DFT results

According to r²SCAN+rVV10, Sc4PtAu3Sn3Sb (space group R3m, no. 160) has a magnetic moment of 0.00 μB per atom. Experiment gives PbF2 (Fm-3m) a formation enthalpy of -676.13 kJ/mol (beta). At the r²SCAN+rVV10 level, β-lead(II) fluoride shows a formation energy of -2.58 eV per atom.